Simulation summary

When SnCd6Ag (P4/mmm) is calculated with DFT-LDA (remark: doubtful), the density of states within about 0.2 eV of the Fermi level is 0.326 states/eV per atom.
When In3LiRh2Y3 (P-62m) is calculated with GGA-PBEsol, the volume is 20.6 Å³/atom.
When Ba4As2O (I4mm) is calculated with MACE-MPA-0 (machine-learned potential), the bulk modulus is 34 GPa.
When HgGeH6 (Fm-3m) is calculated with r2SCAN+D3(BJ), the volume is 11.8 Å³/atom.
We ran r2SCAN meta-GGA on Ag7Ge (Fm-3m) (+0.5% biaxial strain in the (001) plane) and found that its volume is 17.4 Å³/atom.
We ran r2SCAN-L on CrNb3 (Immm) and found that its volume is 16.5 Å³/atom.
We ran r2SCAN+D3(BJ) on W3NbSe6Te2 (P-6m2) and found that its lattice constant a is 3.354 Å, its lattice constant c is 27.00 Å, its density is 8.670 g/cm³, its mean distance to the nearest neighbour is 2.601 Å, its shortest distance from Se to its first shell of neighbours is 2.541 Å and its longest distance from Se to its first shell of neighbours is 2.542 Å.
We ran GGA-PBEsol on PbCd2SiAs4 (I-42m) and found that its formation energy is 0.01 eV/atom.
We ran PBEsol+D3(BJ)-ATM on SrGeH6 (Fm-3m) and found that its Poisson's ratio (Hill average) is 0.329, its longitudinal speed of sound in a polycrystal is 4.470 km/s, its transverse speed of sound in a polycrystal is 2.256 km/s and its elastic Debye temperature is 299.8 K.
We ran SCAN+rVV10 on Hg2PbSe2Te (P3m1) and found that its volume is 26.2 Å³/atom.
When sodium hydroselenide (NaHSe) (P4/nmm) is calculated with r2SCAN+D3(BJ), the mean electron effective mass is 0.44 m_e.
We ran HSE06 hybrid DFT on BeMg3N2O (P4/mmm) and found that its lowest optical phonon at the zone centre (negative if imaginary) is 183.4 cm⁻¹.